Calculated properties

Task: estimate the DFT-PBE result for cubic V6PdSi [Pm-3].
Answer: electronic DOS in a window of about ±0.2 eV centered on the Fermi energy 1.714 states/eV per atom

Task: estimate the hybrid DFT (HSE06) result for tetragonal Rb2CsScF6 [I4/m].
Answer: computed direct gap Eg,dir 8.332 eV